When the (110) surface of GaPdY2 [P4/mmm] (slab thickness = 7.4 Å) is calculated with WC (remark: doubtful), the near-Fermi-level density of states (DOS, window half-width ≈ 0.2 eV) is 0.903 states/eV per atom.

When the (101) surface of MgSc4Y5 [P4/mmm] (slab thickness = 10.2 Å) is calculated with r2SCAN, the near-Fermi-level density of states (DOS, window half-width ≈ 0.2 eV) is 1.621 states/eV per atom.

When the (311) surface of Au3Cu [Pm-3m] (7.2 Å film) is calculated with WC, the near-Fermi-level density of states (DOS, window half-width ≈ 0.2 eV) is 0.264 states/eV per atom.

When the (100) surface of BaCu2Si [Pmmn] (12.5 Å film) is calculated with HSEsol+SOC (remark: doubtful), the near-Fermi-level density of states (DOS, window half-width ≈ 0.2 eV) is 0.199 states/eV per atom.

We ran vdW-DF on Ba4InZn2 [R-3m] and found that its near-Fermi-level density of states (DOS, window half-width ≈ 0.2 eV) is 0.751 states/eV per atom.

We ran PBEsol on a (10-10) surface slab of CaHgSn (around 8 angstroms thick, outermost mercury swapped out for silver) and found that its near-Fermi-level density of states (DOS, window half-width ≈ 0.2 eV) is 0.557 states/eV per atom.

We ran PBEsol on the (110) surface of Ge3Lu3Ru2 [Cmcm] (slab thickness = 7.8 Å) and found that its near-Fermi-level density of states (DOS, window half-width ≈ 0.2 eV) is 0.608 states/eV per atom.

When the (110) surface of FeMo2Ta3 [P4/mmm] (slab thickness = 6.7 Å) is calculated with HSE06, the near-Fermi-level density of states (DOS, window half-width ≈ 0.2 eV) is 0.658 states/eV per atom and the spin polarization around the Fermi energy is -13.18 %.